With optB88-vdW//rev-vdW-DF2, we obtain for the elementary step MoO₂Cl₂* → MoO₂Cl* + Cl* on β-Mo₂N(001) (Mo/N termination) (remark: the same calculation in rev-vdW-DF2 missed its lab check; it probably has a faster way to split) an activation energy (Ea) relative to the adsorbed reactant state of 0.35 eV and a transition-state energy referenced to the vapor-phase reactant of -5.11 eV.
Calculations on the dissociation of adsorbed HCHO into adsorbed CH₂ and O on the Al/Co-terminated CoAl(110) surface with RPBE//rev-vdW-DF2 yield an activation energy (Ea) relative to the adsorbed reactant state of 0.63 eV and a transition-state energy referenced to the vapor-phase reactant of -0.26 eV.
With r2SCAN+rVV10//rev-vdW-DF2, we obtain for CH₃Br* dissociation to CH₃* + Br* over the hexagonal MoSi₂(101̄1) surface with Si termination (remark: the same calculation in rev-vdW-DF2 missed its lab check) an activation energy (Ea) relative to the adsorbed reactant state of 0.81 eV and a transition-state energy referenced to the vapor-phase reactant of 0.39 eV.
Calculations on the reaction RuCl4* → RuCl3* + Cl* on Al-terminated RuAl(100) with r2SCAN+rVV10//rev-vdW-DF2 (remark: the same calculation in rev-vdW-DF2 missed its lab check; may be bound too weakly, as this method favours another spin) yield an activation energy (Ea) relative to the adsorbed reactant state of 0.57 eV and a transition-state energy referenced to the vapor-phase reactant of -6.47 eV.
Calculations on CCHCHC(a) → CCHCC(a) + H(a) on the Mo(110) facet with rev-vdW-DF2 (remark: this method missed its lab check) yield an activation energy (Ea) relative to the adsorbed reactant state of 0.96 eV.
With rev-vdW-DF2, we obtain for the dissociation of adsorbed Al(C₂H₅)₃F into adsorbed Al(C₂H₅)₃ and F on the Al/Ir-terminated IrAl(110) surface (remark: this method missed its lab check; a bond is so stretched that an adsorbate may be little more than its pieces) an activation energy (Ea) relative to the adsorbed reactant state of 1.44 eV.
With r2SCAN+rVV10//rev-vdW-DF2, we obtain for the reaction AlH(CH3CH(CH3)O)* → AlH* + CH3CH(CH3)O* on Al-terminated γ-TiAl(110) (remark: the same calculation in rev-vdW-DF2 missed its lab check; the slab's lower magnetic state isn't used) an activation energy (Ea) relative to the adsorbed reactant state of 0.63 eV.
Calculations on the dissociation of adsorbed AlHI into adsorbed AlI and H on the Al/Rh-terminated RhAl(110) surface with r2SCAN+rVV10//rev-vdW-DF2 (remark: the same calculation in rev-vdW-DF2 missed its lab check; a bond is so stretched that an adsorbate may be little more than its pieces) yield an activation energy (Ea) relative to the adsorbed reactant state of 0.02 eV.
With RPBE//rev-vdW-DF2, we obtain for dissociation of adsorbed Ru(cyclo[C(CH₂CH₂)CHCHCHCH]) into Ru* and cyclo[C(CH₂CH₂)CHCHCHCH]* on Ru(101̄1) (remark: DFT didn't follow the whole path) an activation energy (Ea) relative to the adsorbed reactant state of 2.04 eV.
Calculations on CH₂CHCH(CH₂)O(a) → CH₂CH(O)CHCH(a) + H(a) on the Ir(111) facet with optB88-vdW//rev-vdW-DF2 (remark: the same calculation in rev-vdW-DF2 missed its lab check) yield an activation energy (Ea) relative to the adsorbed reactant state of 0.66 eV.
With optB88-vdW//rev-vdW-DF2, we obtain for the reaction SiH2SiH2* → 2 SiH2* on Co/Si-terminated CoSi(100) precovered with 12.8 Si per nm² (lateral cell area: 1.17 nm²) (remark: the same calculation in rev-vdW-DF2 missed its lab check on clean surfaces' barriers; the surface itself rearranges) an activation energy (Ea) relative to the adsorbed reactant state of 1.26 eV.
With rev-vdW-DF2, we obtain for the reaction Rh(acac)(cod)* → Rh(cyclo[CCH2CH2CHCHCH2CH2CH])(acac)* + H* on Rh(211) (acac: acetylacetonate, cod: 1,5-cyclooctadiene) (remark: this method missed its lab check) an activation energy (Ea) relative to the adsorbed reactant state of 0.17 eV and a transition-state energy referenced to the vapor-phase reactant of -2.78 eV.
With optB88-vdW//rev-vdW-DF2, we obtain for the reaction SiHN(CH3)2* → SiN(CH3)2* + H* on Si-terminated Mo3Si(110) (remark: the same calculation in rev-vdW-DF2 missed its lab check; the top lies below the separated reactants or products) an activation energy (Ea) relative to the adsorbed reactant state of 0.35 eV.
With r2SCAN+rVV10//rev-vdW-DF2, we obtain for the reaction Ni(PF3)3* → Ni(PF3)2* + PF3* on Ni/Si-terminated NiSi(111) (remark: the same calculation in rev-vdW-DF2 missed its lab check; an earlier saddle may be higher) an activation energy (Ea) relative to the adsorbed reactant state of 0.40 eV.
With rev-vdW-DF2, we obtain for the reaction cyclo[C(CH2CH3)(Si)CHCHCHCH]* → (EtCp)* + Si* on Ru/Si-terminated CsCl-type RuSi(110) (remark: this method missed its lab check) an activation energy (Ea) relative to the adsorbed reactant state of 0.62 eV.
With RPBE//rev-vdW-DF2, we obtain for the splitting of AlH(CH₃)* into AlH* and CH₃* on the Al₃Ta(110) surface with aluminum as the outermost layer an activation energy (Ea) relative to the adsorbed reactant state of 0.90 eV.
With optB88-vdW//rev-vdW-DF2, we obtain for the reaction Co(acac)3* → Co(acac)2* + acac* on Si-terminated CoSi2(111) (acac: acetylacetonate) (remark: the same calculation in rev-vdW-DF2 missed its lab check; DFT didn't follow the whole path) an activation energy (Ea) relative to the adsorbed reactant state of 0.58 eV and a transition-state energy referenced to the vapor-phase reactant of -0.50 eV.
With optB88-vdW//rev-vdW-DF2, we obtain for the reaction CH2CC* → CHCC* + H* on Al-terminated θ-CuAl2(001) (remark: the same calculation in rev-vdW-DF2 missed its lab check; the surface itself rearranges) an activation energy (Ea) relative to the adsorbed reactant state of 1.63 eV.
With optB88-vdW//rev-vdW-DF2, we obtain for the elementary step AlH₃(N(CH₃)₃)* → AlH₂(N(CH₃)₃)* + H* over the W(110) slab (remark: the same calculation in rev-vdW-DF2 missed its lab check; it probably has a faster way to split) an activation energy (Ea) relative to the adsorbed reactant state of 0.11 eV and a transition-state energy referenced to the vapor-phase reactant of -3.57 eV.
With r2SCAN+rVV10//rev-vdW-DF2, we obtain for CH₃NH* dissociation to CH₃* + NH* on Si-terminated TiSi₂ (C54) (111) (remark: the same calculation in rev-vdW-DF2 missed its lab check) an activation energy (Ea) relative to the adsorbed reactant state of 1.99 eV.
Calculations on the reaction Ni(Cp)* → Ni(cyclo[CCHCHCHCH])* + H* on Si-terminated NiSi2(111) with optB88-vdW//rev-vdW-DF2 (remark: the same calculation in rev-vdW-DF2 missed its lab check) yield an activation energy (Ea) relative to the adsorbed reactant state of 1.83 eV.
With rev-vdW-DF2, we obtain for breakdown of Al(C₂H₅)Cl₂ already adsorbed on Al/Sc-terminated Al₃Sc(111) into AlCl₂* and C₂H₅* (remark: this method missed its lab check) an activation energy (Ea) relative to the adsorbed reactant state of 0.83 eV and a transition-state energy referenced to the vapor-phase reactant of -0.98 eV.
Calculations on CH₂CH(ads) → CH₂(ads) + CH(ads) on Ni(111) with rev-vdW-DF2 (remark: this method missed its lab check) yield an activation energy (Ea) relative to the adsorbed reactant state of 0.77 eV.
With rev-vdW-DF2, we obtain for the reaction Ir(acac)(CO)* → Ir(CO)* + acac* on Si-terminated IrSi(011) (axes b < a < c) (acac: acetylacetonate) (remark: this method missed its lab check; the barrier may be far too high, as the path may not begin at the reactant's lowest pose) an activation energy (Ea) relative to the adsorbed reactant state of 1.56 eV.
With rev-vdW-DF2, we obtain for TiBr* dissociation to Ti* + Br* at the N/Ti-terminated TiN(100) surface (remark: this method missed its lab check) an activation energy (Ea) relative to the adsorbed reactant state of 0.97 eV.
With optB88-vdW//rev-vdW-DF2, we obtain for the reaction SiBr3I* → SiBr2I* + Br* on Si-terminated ZrSi2(021) (axes c < a < b) (remark: the same calculation in rev-vdW-DF2 missed its lab check; the path may rise further; only an estimate, as no saddle converged) an activation energy (Ea) relative to the adsorbed reactant state of 0.03 eV and a transition-state energy referenced to the vapor-phase reactant of -0.83 eV.
With RPBE//rev-vdW-DF2, we obtain for the splitting of CH₂CH* into CH₂* and CH* on the NbSi₂(101̄2) surface with silicon as the outermost layer (remark: the barrier may be far too high, as the path may not begin at the reactant's lowest pose) an activation energy (Ea) relative to the adsorbed reactant state of 0.90 eV.
Calculations on TaBr₂(a) → TaBr(a) + Br(a) on the Si-terminated (101̄2) face of TaSi₂ with optB88-vdW//rev-vdW-DF2 (remark: the same calculation in rev-vdW-DF2 missed its lab check) yield an activation energy (Ea) relative to the adsorbed reactant state of 0.23 eV.